Calculated properties

crystal, case, functional, remark, result
reaction of SiF3(Ge(GeH3)3) with HF in water to yield SiF4 and GeH(GeH3)3, "1 mol dm⁻³ in pure water, undissociated forms, no explicit solvent", LC-ωPBE-D3(BJ)/SMD//B3LYP-D4, checked against only a few measurements; the continuum hydrates HF too weakly, ΔG at 25 °C -87.4 kJ/mol
polar orthorhombic (Pca21) ZrO2 with uncompensated vacancies on 3.12% of the O sites, "clamped to the polar phase's (001) plane at -2% biaxial strain, in its own lowest orientation, Zr32O62 cell", r²SCAN+rVV10, not checked against measurements, relative energy with respect to the ferroelectric Pca2_1 film -19.8 meV per formula unit